We ran r²SCAN on K2CuZnTe4 (I-4m2, #119) and found that its volume is 30.5 Å³/atom.